Calculated properties

1. vacuum-separated HfO2 (101) slab containing 8 cation planes and constructed from the non-centrosymmetric orthorhombic structure (space group Pca2_1), [001] polar axis, 1×2 in-plane cell, 3 OH⁻ per 73 Å² cell bound to the positive side, each balanced by one H⁺ bound to the negative side: PBEsol on r2SCAN+rVV10 geometries (remark: not checked against measurements; includes the effect of the field from its faces' net charge; the bare film is only metastable) reaction energy relative to the bare film per pair of charges added to the surfaces, with uptake of H2O (negative if favorable) -2.571 eV
2. the reaction SiI3N(CH3)2* → N(CH3)2* + SiI3* on Si-terminated hexagonal MoSi2(10-11): RPBE//rev-vdW-DF2 (remark: not checked against measurements; the surface itself rearranges; an adsorbate has partly split) energy of reaction with all species adsorbed separately -0.44 eV
3. gaseous AlMe(CF3), name: methyl(trifluoromethyl)aluminium: G0W0@ωB97X-D3(BJ)//ωB97X-D3(BJ) (remark: not checked against measurements) binding energy of occupied level 13, counted from the highest, with levels of like energy grouped 22.7 eV, binding energy of occupied level 14, counted from the highest, with levels of like energy grouped 37.4 eV, binding energy of occupied level 15, counted from the highest, with levels of like energy grouped 39.8 eV
4. gallium nitride, Li substituting for Ga paired with O substituting for N, μ_tot(q = +1) = 2 μB, μ_tot(q = 0) = 1 μB: DD-r2SCAN (remark: the carrier changes its orbital on the way; from an extrapolated curve; such barriers missed their lab check, and real ones can be far lower) classical barrier to electron trapping by the defect in charge state +1, from configuration-coordinate curves 1.83 eV, hole capture barrier Eb (classical, CCD, initial charge state q = 0) 0.01 eV, hole capture barrier from Marcus theory (initial charge state 0) 0.02 eV